Within RPBE, SnHfSi2O8 [P-1] (remark: doubtful: it includes the strain energy of another functional's geometry) is found to have an energy of mixing from SnSi3O8 and SnHf3O8 in the C2/m structure of 48.02 meV/atom.